Simulation summary

compound	symmetry	system	functional	theoretical band gap [eV]	observed
c-silicon	-	-	r2SCAN meta-GGA	0.7	band gap 1.12 eV (adamantine, 300 K)
SnGeSi6O16	C2	-1% isotropic strain within the (010) plane	HSE06@PBE	5.9	-
TaNbMo3	R3m	+3.6% uniaxial deformation along [1-100]	GGA-PBE	0.0	-
In5GaSe6	-	two-dimensional crystal, in-plane εxx = εyy = +3%	PBE+rVV10L	1.2	-
Sn2SSe	P3m1	-	WC	0.0	-
Ba2Sb2O5	P21/c	-	HSE06@PBE	2.6	-
magnesium sulfide (MgS)	Fm-3m	keeping the MgSe lattice	B3LYP	3.7	-
bazirite (barium zirconium silicate)	-	-4.5% isotropic strain within the (0001) plane	GGA-PBE	5.0	-
W2Mo2Te5SSe2	Cm	-	HSE03	1.0	-
Na2BaNBr	P4/mmm	+3% isotropic strain within the (110) plane	PBE+D3(BJ)	0.0	-
ordered Ga0.375Al0.625N	P3m1	P3m1-type order, 25% pairs of dissimilar atoms	HSE06@PBE	4.2	-
NbPtSSe3	P3m1	on the lattice of VPtSSe3	PBE+D3(BJ)	0.0	-
TiZrN2	P4/mmm	at 4 GPa	GGA-PBE	0.0	-
4H-silicon carbide	P63mc	-	HSE06@PBE	3.2	band gap 3.2 eV (4H, indirect)
CsKO	F-43m	+1.6% isotropic strain within the (111) plane	WC	1.9	-
LaYAl2O6	P4/mmm	-	r2SCAN meta-GGA	3.7	-